Simulation summary

GGA-PBEsol gives LaNiRhSbSn [P4/nmm, tetragonal] (biaxially strained by -3% in the (100) plane) a calculated E$_g$ of 0.00 eV. HSE06 hybrid DFT gives HgMoO$_4$ [C2/c, monoclinic] a calculated E$_g$ of 3.47 eV. r2SCAN meta-GGA gives ordered Ba$_2$AuSb$_{0.5}$P$_{0.5}$ [P2/m, monoclinic] (fixed Ba$_4$Au$_2$AsP cell) a calculated E$_g$ of 0.31 eV. evGW@r²SCAN gives Mo2VReTe8 [Imm2] a calculated E$_g$ of 0.93 eV. r²SCAN-L gives cubic S$_2$Ti (biaxially strained by +2% in the (110) plane) a calculated E$_g$ of 0.00 eV. As measured, unstrained S2Ti (P-3m1) has a band gap of 0.2 eV (approximate, degenerate semiconductor). optB88-vdW predicts that NSr$_2$ [R$\bar{3}$m, rhombohedral] (fixed Ca$_2$N cell) has a calculated E$_g$ of 0.00 eV. GLLB-SC gives PtHgF6 [R-3] (-0.8% uniaxial strain along [0001]) a calculated E$_g$ of 3.26 eV. vdW-DF3-opt1 gives AlAsBi$_3$Ga$_3$ [Pmm2, orthorhombic] a calculated E$_g$ of 0.00 eV. r²SCAN0 gives AsAu$_3$KNa$_2$P [P1, triclinic] a calculated E$_g$ of 1.28 eV. WC predicts that Al$_2$As$_3$Ga$_4$P$_3$ [P3m1, trigonal] has a calculated E$_g$ of 1.05 eV. HSE12s+SOC gives Sb$_2$Sc$_3$Se [Immm, orthorhombic] a calculated E$_g$ of 0.00 eV. SOGGA predicts that ordered In$_{0.8}$Al$_{0.2}$P$_{0.4}$Sb$_{0.6}$ [Imm2, orthorhombic] (remark: doubtful: the gap is so narrow that the bands may be crossed or inverted) has a calculated E$_g$ of 0.05 eV. AM05 predicts that AgCu2 [Cmcm] (+4.5% shear strain between [100] and [010]) has a calculated E$_g$ of 0.00 eV. r2SCAN meta-GGA gives Co$_2$NiPt [Amm2, orthorhombic] (biaxially strained by -4.5% in the (100) plane) a calculated E$_g$ of 0.00 eV. r²SCAN+SOC predicts that Ag$_2$AlTi [P4/mmm, tetragonal] has a calculated E$_g$ of 0.00 eV. GGA-PBEsol predicts that Zn2Al3 [P-3m1] (on the lattice of Au2Al3) has a calculated E$_g$ of 0.00 eV. DD-PBE0 gives C4H8N10O8 [P-1] a calculated E$_g$ of 5.23 eV. HSE06 hybrid DFT predicts that ordered Mg$_{0.25}$Zn$_{0.75}$S$_{0.75}$Te$_{0.25}$ [P3m1, trigonal] (sheared by +4.5% between the [0001] and [1$\bar{1}$00] axes) has a calculated E$_g$ of 1.33 eV. LDA+U gives KScTe$_4$ [P4/nbm, tetragonal] (fixed KGdTe$_4$ cell) a calculated E$_g$ of 0.00 eV. WC predicts that MnN$_4$PZn$_2$ [Amm2, orthorhombic] (remark: doubtful: the gap is so narrow that the bands may be crossed or inverted) has a calculated E$_g$ of 0.08 eV. r2SCAN meta-GGA gives Al$_6$AuNiPt$_2$ [P3m1, trigonal] a calculated E$_g$ of 0.00 eV. HSE06 hybrid DFT predicts that Ge$_2$SbScTe$_5$ [P3m1, trigonal] (biaxially strained by -2% in the (0001) plane) has a calculated E$_g$ of 0.64 eV. HSE06 hybrid DFT predicts that Cl$_5$GaNa$_4$ [C2/m, monoclinic] has a calculated E$_g$ of 4.68 eV. N12-SX predicts that La$_4$Mg$_3$Sn [R$\bar{3}$m, rhombohedral] has a calculated E$_g$ of 0.00 eV.